one-shot HSE06 on r²SCAN+rVV10 orbitals and geometries run on isolated slab with 8 metal-atom layers built from bulk P21/c Hf0.5Zr0.5O2 in the (110) orientation, Hf and Zr in alternate planes, with 3 HF taken up on each face per 38 Å² cell (remark: not checked against measurements; sensitive to the arrangement of H; the k-mesh can miss a band edge) finished: electron affinity (EA) from the bulk conduction band minimum, higher-vacuum-level face = 3.30 eV, EA (bulk band edge, lower-vacuum-level surface) = 3.18 eV